DFT results

Calculations on the F⁻ + AlI⁺ ion-pair channel of gas-phase AlFI under electron impact with r2SCAN-D4//ωB97X-D3(BJ) (remark: not checked against measurements) yield a 0 K thermochemical threshold energy of 10.19 eV. With LDA, we obtain for a rutile (001) TiO2/HfO2 SL (period of 5 + 1 cation planes, zero-stress cell, C2/m symmetry, axes of the ideal rutile cell with a ≤ b, single domain, constant strain, T = 0 K) (remark: the same calculation in r2SCAN+rVV10 missed its lab check; the rutile cell can't hold a distortion that may lower it; undoped rutile TiO2 comes out much too soft) a directionally averaged static relative permittivity εr of 321, a cross-plane static dielectric constant κ of 337, a total (electronic + ionic) dielectric constant along a of 313, a zero-frequency dielectric constant for E ∥ b of 313 and a c-axis static κ of 337.